DFT results

rev-vdW-DF2 predicts that AlEt3 adsorbed on W(110), with half a layer of O in threefold hollows (2×1) (adsorbed without dissociation, 0.88/nm²) (remark: not checked against measurements; counts from the monomer, though the vapour can be largely dimers; at best metastable, as a reacted form is lower in r2SCAN+rVV10) has an E_slab+ads − E_slab − E_ads,free of -1.31 eV.
RPBE//rev-vdW-DF2 gives MoO2(acac)2 on Mo(321) with 7.8 H/nm² preadsorbed (1.67 nm² cell, acac: acetylacetonate) (remark: the same calculation in rev-vdW-DF2 missed its lab check on clean surfaces) a chemisorption or physisorption energy (negative if bound) of -2.39 eV.
ωB97M-V//r2SCAN+rVV10 predicts that AlEt3 adsorbed on GaN(0001), with NH2 on three in four of the top Ga atoms and NH3 on the rest (coverage 0.95 per nm², intact) (remark: not checked against measurements; the slab has an unscreened polarization field; counts from the monomer, though the vapour can be largely dimers) has an E_slab+ads − E_slab − E_ads,free of -1.23 eV.
vdW-DF2 gives MoCl5 adsorbed on the bare (111) facet of Pt (adsorbed without dissociation, 0.94/nm²) (remark: the same calculation in r2SCAN+rVV10 missed its lab check; the slab relaxes otherwise than in r2SCAN+rVV10; may include a relaxation of the slab itself) an E_slab+ads − E_slab − E_ads,free of -1.93 eV.
optB88-vdW//rev-vdW-DF2 gives Si3H8 adsorbed on Ru/Si-terminated CsCl-type RuSi(110) precovered with 7.2 Cl per nm² (supercell area of 0.97 nm²) (remark: the same calculation in rev-vdW-DF2 missed its lab check on clean surfaces; the surface itself rearranges; the layer rearranges into a higher form than its reference, and a lower one may exist; it may split as it lands) a chemisorption or physisorption energy (negative if bound) of -2.12 eV.
RPBE-D3//r2SCAN+rVV10 predicts that InMe3 adsorbed on InP(100)-(2×2), ending in P dimers with one H each (coverage 0.72 per nm², intact) (remark: not checked against measurements; at best metastable, as a reacted form is lower in r2SCAN+rVV10) has an E_slab+ads − E_slab − E_ads,free of -0.84 eV.
RPBE-D3//r2SCAN+rVV10 gives atomic N adsorbed on α-cristobalite SiO2(101) with 4.9 NH2 per nm² (adsorbate loading of 0.61 per nm²) (remark: not checked against measurements; the surface is metastable, as it has a lower form; at best metastable, as a reacted form is lower in r2SCAN+rVV10) an E_slab+ads − E_slab − E_ads,free of -0.50 eV and an E_ads (vs. ½ N2) of 4.56 eV.
rev-vdW-DF2//r2SCAN+rVV10 gives Ru(EtCp)2 adsorbed on bare hexagonal La2O3(0001) (adsorbed without dissociation, 0.83/nm²) (remark: not checked against measurements) an E_slab+ads − E_slab − E_ads,free of -0.74 eV.